Computed values

According to HSE06 on r2SCAN geometries, an O atom (bonded to 2 Ga and 1 Zn at 1.86 to 1.97 Å) in low-density a-InGaZnO4 (ρ = 5.24 g/cm³) (non-defective cell, melt-quench realization 1) (remark: such values missed their lab check; a learned potential made the glass) has an oxygen-17 quadrupolar coupling C_Q of 5.39 MHz.